1. Ru (P63/mmc), (40-41) surface, unreconstructed, terrace ending in a close pair of planes, vicinal to (10-10), lowest-energy edge termination in PBEsol, whose least coordinated atom is Ru with 8 neighbours: LDA on rescaled PBEsol geometries (remark: not checked against measurements) work function 5.16 eV [experiment: Ru (hcp, P63/mmc): work function 4.52 eV (photoelectric)]